DFT results

Task: estimate the DFT-r2SCAN result for Li4Pt3Si [R32].
Answer: compression modulus 96 GPa

Q: What does r2SCAN+rVV10 give for HfTeSe [C2/m]?
A: The compression modulus is 30 GPa.

Task: estimate the r2SCAN+rVV10 result for Ba8AuO2 [C2/m].
Answer: compression modulus 10 GPa

Task: estimate the DFT-r2SCAN result for Ti4InBi [Cmmm].
Answer: compression modulus 101 GPa

Q: What does DFT-r2SCAN give for Sr2YBiCu2O7 [Ima2]?
A: The compression modulus is 114 GPa.

As measured, Ni2Si (Pbnm, Pnma) has a bulk modulus of 147 GPa (third-order Birch-Murnaghan fit to 75 GPa, X-ray diffraction).
Task: estimate the DFT-r2SCAN result for hexagonal Ni2Si.
Answer: compression modulus 228 GPa

Q: What does r2SCAN+U give for K17Fe5O16 [Cm]?
A: The compression modulus is 46 GPa.

Task: estimate the r2SCAN+rVV10 result for Au2SbTe2 [P-3m1].
Answer: compression modulus 37 GPa

Task: estimate the DFT-r2SCAN result for SrBiCuOSe2 [P21/m].
Answer: compression modulus 52 GPa

Task: estimate the DFT-r2SCAN result for Mg3Cu8In [P3m1].
Answer: compression modulus 109 GPa

Q: What does DFT-r2SCAN give for V5Zn2C3 [R-3m]?
A: The compression modulus is 186 GPa.

Q: What does r2SCAN+rVV10 give for SnAs2Te4 [R-3m]?
A: The compression modulus is 36 GPa.

Task: estimate the DFT-r2SCAN result for La4FeZn [C2/c].
Answer: compression modulus 30 GPa

Task: estimate the r2SCAN+rVV10 result for C12H8N4O14Pr2 [C2/c].
Answer: compression modulus 27 GPa

Q: What does DFT-r2SCAN give for CaPtIn6 [P4/mmm]?
A: The compression modulus is 59 GPa.

Q: What does DFT-r2SCAN give for Y2Fe2C3 [C2/m]?
A: The compression modulus is 132 GPa.

Task: estimate the DFT-r2SCAN result for Sc3RhIn3Ge2 [P-62m].
Answer: compression modulus 98 GPa

When UAsSe (P4/nmm) is measured, the bulk modulus is 99 GPa.
Q: What does DFT-r2SCAN give for UAsSe [P4/nmm]?
A: The compression modulus is 83 GPa.

Task: estimate the DFT-r2SCAN result for ε-Cu15Si4.
Answer: compression modulus 164 GPa

Q: What does r2SCAN+rVV10 give for SrCaMgSbP [Cmc21]?
A: The compression modulus is 45 GPa.

Q: What does DFT-r2SCAN give for ScZnSi [Pnma]?
A: The compression modulus is 102 GPa.

Q: What does r2SCAN+U give for Mg2Cr2O7 [C2/m]?
A: The compression modulus is 126 GPa.

Task: estimate the DFT-r2SCAN result for LaNi4Ga6 [P-6m2].
Answer: compression modulus 125 GPa

Task: estimate the DFT-r2SCAN result for Ba2Ag2Al3 [C2/m].
Answer: compression modulus 37 GPa

Q: What does r2SCAN+rVV10 give for C14H8AgN5 [C2/c]?
A: The compression modulus is 22 GPa.

Q: What does DFT-r2SCAN give for Sr5Ca2 [C2/c]?
A: The compression modulus is 13 GPa.

Q: What does DFT-r2SCAN give for BaCuMg2Se4 [Cmcm]?
A: The compression modulus is 53 GPa.

Task: estimate the r2SCAN+rVV10 result for AgMgIn2Te4 [Fmm2].
Answer: compression modulus 33 GPa

As measured, TaC (Fm-3m) has a bulk modulus of 330 GPa (298 K, isothermal).
Task: estimate the DFT-r2SCAN result for rock-salt TaC [Fm-3m].
Answer: compression modulus 341 GPa

Q: What does r2SCAN+rVV10 give for Sr8AuAs5 [I-4]?
A: The compression modulus is 39 GPa.

Task: estimate the DFT-r2SCAN result for HfFe4Si2 [Pnnm].
Answer: compression modulus 165 GPa

Task: estimate the DFT-r2SCAN result for V5Cr4Rh [P4/mmm].
Answer: compression modulus 141 GPa